HfZr3Se8 [Cmmm, #65] by vdW-DF2 (remark: doubtful: it includes the strain energy of another functional's geometry) => E_form -0.89 eV per atom